First-principles data

LuBiO4 [P21/c], (001) surface, 7.6 Å film; PBEsol; calculated energy band gap: 0.32 eV
PdCuZnAl [No. 99]; HSE06; calculated energy band gap: 0.00 eV
In3TiSn2O6 [C2/m]; r2SCAN; calculated energy band gap: 0.00 eV
Nb5Ru6Pt [No. 71], (001) slab, 12.7-Å-thick slab; HISS; calculated energy band gap: 0.00 eV
Ti2TaC2N [No. 164], (10-10) slab, 8.0-Å-thick slab; PBEsol; calculated energy band gap: 0.00 eV
Rb2TeBr4I2 [No. 12]; MN15; calculated energy band gap: 3.81 eV
Zr4PdAg [No. 123]; r2SCAN; calculated energy band gap: 0.00 eV
Hf2TiGa2 [No. 127], (100) slab, 3.5-Å-thick slab; PBEsol+DMFT; calculated energy band gap: 0.00 eV
Sc4PS4 [I4/m], (110) surface, 11.5 Å film; LDA; calculated energy band gap: 0.00 eV
La2SeF2Cl2 [No. 166], 2D slab, 1 ML; HSE06+D3; calculated energy band gap: 3.78 eV
thallium cobalt trichloride (TlCoCl3) [No. 194], (10-10) slab, 11.7-Å-thick slab; HSE06 (remark: doubtful: the cells may be in different spin or electronic states, so their differences needn't come from the stated change); calculated energy band gap: 3.87 eV
Y2Au2Pb [No. 136]; r2SCAN; calculated energy band gap: 0.00 eV